First-principles data

| Compound | Symmetry | Theory | Average DOS within approximately ±0.2 eV of the Fermi level [states/eV per atom] |
|---|---|---|---|
| PtPd5 | C2/m | TM | 2.106 |